Simulation summary

## intermetallic Ni2CuAl3 [P3m1]
r2SCAN results
density of states within about 0.2 eV of the Fermi energy: 0.423 states/eV per atom
Voigt–Reuss–Hill shear modulus: 59.72 GPa
VRH-averaged elastic modulus E: 156.6 GPa
elastic tensor component C11: 207.7 GPa
elastic tensor component C12: 108.8 GPa
elastic tensor component C13: 78.54 GPa

## yttrium iron germanide (YFe2Ge2) [I4/mmm], +2.25% biaxial strain in the (001) plane
PBEsol results
density of states within about 0.2 eV of the Fermi energy: 0.955 states/eV per atom
maximum local spin moment: 0.001 Bohr magnetons
strain energy: 5.726 meV atom⁻¹

## sudovikovite (platinum diselenide), +3.38% shear strain between [1-100] and [11-20]
LDA results
density of states within about 0.2 eV of the Fermi energy: 0.281 states/eV per atom
average vF: 4.513 10⁵ m/s
strain energy: 4.304 meV atom⁻¹
stress in shear: 2.030 GPa

## intermetallic PtInPb [P4/nmm]
vdW-DF-cx results
density of states within about 0.2 eV of the Fermi energy: 0.369 states/eV per atom

## intermetallic BaCa2Sn [Cmcm], +1.6% biaxial strain in the (001) plane, other dimensions held
BEEF-vdW results
density of states within about 0.2 eV of the Fermi energy: 0.510 states/eV per atom

## intermetallic Ag7Al [Fmmm], +1.5% shear strain between [010] and [100]
r2SCAN results
density of states within about 0.2 eV of the Fermi energy: 0.272 states/eV per atom
strain energy: 0.581 meV atom⁻¹
stress in shear: 0.747 GPa

## Cs2NaSmCl6 [Fm-3m]
r2SCAN-L results
density of states within about 0.2 eV of the Fermi energy: 0.874 states/eV per atom
degree of spin polarisation around EF: 100 %
maximum local spin moment: 5.022 Bohr magnetons

## intermetallic Mn3FeCo4 [P4/mmm]
r2SCAN results
density of states within about 0.2 eV of the Fermi energy: 0.641 states/eV per atom
degree of spin polarisation around EF: 69.97 %
maximum local spin moment: 3.181 Bohr magnetons
orbital moment of the most magnetic element: 0.007 Bohr magnetons

## intermetallic ZrFeRu4 [F-43m], on the lattice of ZrFeCo4
GAM results
density of states within about 0.2 eV of the Fermi energy: 0.920 states/eV per atom
degree of spin polarisation around EF: -11.44 %
maximum local spin moment: 3.146 Bohr magnetons

## Ba2C2Cl [C2/c]
SG4 results
density of states within about 0.2 eV of the Fermi energy: 0.388 states/eV per atom

## intermetallic Ta5WV4 [P4/mmm]
AM05 results
density of states within about 0.2 eV of the Fermi energy: 1.517 states/eV per atom

## intermetallic Pd4Cd3Al [I4/mmm]
r2SCAN+SOC results
density of states within about 0.2 eV of the Fermi energy: 0.359 states/eV per atom

## Mg2Ni [Fm-3m]
r2SCAN results
density of states within about 0.2 eV of the Fermi energy: 0.374 states/eV per atom
average vF: 7.938 10⁵ m/s

## LaPtAu2 [C2/c], +0.8% uniaxial strain along [100]
vdW-DF3-opt1 results
density of states within about 0.2 eV of the Fermi energy: 0.425 states/eV per atom

## Zr2CoGe [P21/m]
r2SCAN results
density of states within about 0.2 eV of the Fermi energy: 0.911 states/eV per atom

## intermetallic TaRh2Al5 [Cm]
TM results
density of states within about 0.2 eV of the Fermi energy: 0.333 states/eV per atom